{"compound": "isolated system of one neutral calcium atom and one neutral bromine atom", "system": "lowest electronic state found, positive if the Br end is positive", "method": "scalar-relativistic r²SCAN", "dipole moment at R = 0.6 Å [D]": -1.37, "dipole moment at R = 0.7 Å [D]": -2.10, "dipole moment at R = 0.8 Å [D]": -1.74, "dipole moment at R = 0.9 Å [D]": -1.43, "dipole moment at R = 1 Å [D]": 0.11, "dipole moment at R = 1.1 Å [D]": -0.26}
{"compound": "gaseous W(C4H6)3 (C4H6 has SMILES C=CC=C)", "system": "from the crystal with space group P63/m, 2 formula units per primitive cell, hypothetical packing copied from the Mo analogue, an ordered model of a disordered crystal", "method": "rev-vdW-DF2", "total dipole moment [D]": 0.03, "lowest normal-mode frequency (harmonic) [cm-1]": 115, "W-C bond length (avg.) [Å]": 2.306}
{"compound": "gaseous Ir(C5Me5)(CO)2", "method": "PBE0-D3(BJ)", "total dipole moment [D]": 5.09, "HOMO energy level [eV]": -5.42, "calculated frontier orbital energy gap [eV]": 4.89, "zero-point vibrational energy (ZPVE) [kJ/mol]": 631.0, "standard absolute molar entropy, 298 K [J/(mol K)]": 560, "harmonic wavenumber of the most intense infrared absorption [cm-1]": 2116}
{"compound": "gaseous Se(NMe2)(OH)", "system": "name: (dimethylamido)(hydroxo)selenium", "method": "ωB97M-V without VV10//ωB97X-D3(BJ)", "total dipole moment [D]": 1.92}
{"compound": "gaseous GaMe2(NEt2)", "system": "name: (diethylamido)dimethylgallium", "method": "ωB97M-V without VV10//ωB97X-D3(BJ)", "total dipole moment [D]": 0.02}
{"compound": "gaseous Ti(SiCl3)I3", "method": "ωB97X-D3(BJ)", "permanent dipole moment [D]": 2.30}
{"compound": "gaseous AlCpCl2", "method": "PBE0-D3(BJ)", "permanent electric dipole moment [D]": 4.01, "HOMO energy level [eV]": -7.51, "calculated HOMO-LUMO gap (E_LUMO − E_HOMO) [eV]": 6.57, "zero-point vibrational energy (ZPVE) [kJ/mol]": 230.6, "S⦵ at 298 K [J/(mol K)]": 393}
{"compound": "gaseous B(nBu)Cl2", "method": "PBE0-D3(BJ)", "total dipole moment [D]": 1.55, "HOMO energy level [eV]": -8.76, "calculated frontier orbital energy gap [eV]": 7.52, "zero-point vibrational energy (ZPVE) [kJ/mol]": 338.9, "standard absolute molar entropy, 298 K [J/(mol K)]": 398, "harmonic wavenumber of the most intense infrared absorption [cm-1]": 941}
{"compound": "gaseous Ti(OMe)4(PMe3)", "method": "PBE0-D3(BJ)", "total dipole moment [D]": 2.27, "HOMO energy level [eV]": -6.51, "calculated frontier orbital energy gap [eV]": 5.90, "zero-point vibrational energy (ZPVE) [kJ/mol]": 736.0, "standard absolute molar entropy, 298 K [J/(mol K)]": 670, "harmonic wavenumber of the most intense infrared absorption [cm-1]": 1143}
{"compound": "gaseous PtH(MeCp)(CH3)2", "method": "ωB97X-D3(BJ)", "permanent dipole moment [D]": 1.85}
{"compound": "isolated system of one neutral neon atom and one neutral thallium atom", "system": "lowest electronic state found, positive if the Tl end is positive", "method": "scalar-relativistic r²SCAN", "dipole moment at R = 0.25 Å [D]": -3.52, "dipole moment at R = 0.3 Å [D]": -2.12, "dipole moment at R = 0.35 Å [D]": -0.47, "dipole moment at R = 0.4 Å [D]": -0.70, "dipole moment at R = 0.45 Å [D]": 0.19, "dipole moment at R = 0.5 Å [D]": 1.37}
{"compound": "isolated system of one neutral xenon atom and one neutral lanthanum atom", "system": "lowest electronic state found, positive if the La end is positive", "method": "scalar-relativistic r²SCAN", "dipole moment at R = 0.35 Å [D]": -2.19, "dipole moment at R = 0.4 Å [D]": -1.75, "dipole moment at R = 0.45 Å [D]": -2.32, "dipole moment at R = 0.5 Å [D]": 0.44, "dipole moment at R = 0.6 Å [D]": 0.54, "dipole moment at R = 0.7 Å [D]": -0.56}
{"compound": "gaseous FeF2(CO)4", "system": "name: tetracarbonyldifluoroiron", "method": "ωB97M-V without VV10//ωB97X-D3(BJ)", "remark": "a ground state's spin is unsure", "total dipole moment [D]": 5.59}
{"compound": "gaseous Hf(OSiH2OSiH2OSiH2I)I3", "method": "ωB97X-D3(BJ)", "permanent dipole moment [D]": 4.52}
{"compound": "isolated system of one neutral germanium atom and one neutral molybdenum atom", "system": "lowest electronic state found, positive if the Mo end is positive", "method": "scalar-relativistic r²SCAN", "dipole moment at R = 2.2 Å [D]": 2.04}
{"compound": "isolated system of one neutral strontium atom and one neutral tellurium atom", "system": "lowest electronic state found, positive if the Te end is positive", "method": "scalar-relativistic r²SCAN", "dipole moment at R = 0.3 Å [D]": -1.74, "dipole moment at R = 0.35 Å [D]": -2.74, "dipole moment at R = 0.4 Å [D]": 0.59, "dipole moment at R = 0.45 Å [D]": 0.07, "dipole moment at R = 0.5 Å [D]": -2.98, "dipole moment at R = 0.6 Å [D]": -3.46}
{"compound": "gaseous POF3", "method": "PBE0-D3(BJ)", "permanent electric dipole moment [D]": 1.86, "HOMO energy level [eV]": -10.47, "calculated HOMO-LUMO gap (E_LUMO − E_HOMO) [eV]": 9.91, "zero-point vibrational energy (ZPVE) [kJ/mol]": 37.9, "S⦵ at 298 K [J/(mol K)]": 286}
{"compound": "gaseous Nb(SiH3)Br4", "method": "ωB97X-D3(BJ)", "permanent dipole moment [D]": 0.45}
{"compound": "gaseous HfF3(NH3)", "system": "name: amminetrifluorohafnium", "method": "ωB97M-V without VV10//ωB97X-D3(BJ)", "total dipole moment [D]": 5.64}
{"compound": "isolated system of one neutral neon atom and one neutral phosphorus atom", "system": "lowest electronic state found, positive if the P end is positive", "method": "scalar-relativistic r²SCAN", "dipole moment at R = 2.4 Å [D]": -0.63, "dipole moment at R = 2.6 Å [D]": -0.39, "dipole moment at R = 2.8 Å [D]": -0.24, "dipole moment at R = 3 Å [D]": -0.14}
{"compound": "isolated system of one neutral beryllium atom and one neutral carbon atom", "system": "lowest electronic state found, positive if the C end is positive", "method": "scalar-relativistic r²SCAN", "dipole moment at R = 0.05 Å [D]": -0.05, "dipole moment at R = 0.07 Å [D]": -0.11, "dipole moment at R = 0.1 Å [D]": -0.23, "dipole moment at R = 0.125 Å [D]": -0.33, "dipole moment at R = 0.15 Å [D]": -0.44, "dipole moment at R = 0.2 Å [D]": -0.66}
{"compound": "gaseous CoCp(CO)(PEt3)", "method": "PBE0-D3(BJ)", "total dipole moment [D]": 3.71, "HOMO energy level [eV]": -5.04, "calculated frontier orbital energy gap [eV]": 4.68, "zero-point vibrational energy (ZPVE) [kJ/mol]": 774.5, "standard absolute molar entropy, 298 K [J/(mol K)]": 566, "harmonic wavenumber of the most intense infrared absorption [cm-1]": 2032}
{"compound": "gaseous BH2(NCO)", "system": "name: (isocyanato)borane", "method": "ωB97M-V without VV10//ωB97X-D3(BJ)", "total dipole moment [D]": 0.99}
{"compound": "gaseous SiMe2(NMe2)2", "method": "PBE0-D3(BJ)", "total dipole moment [D]": 0.07, "HOMO energy level [eV]": -5.99, "calculated frontier orbital energy gap [eV]": 5.73, "zero-point vibrational energy (ZPVE) [kJ/mol]": 628.7, "standard absolute molar entropy, 298 K [J/(mol K)]": 477, "harmonic wavenumber of the most intense infrared absorption [cm-1]": 2971}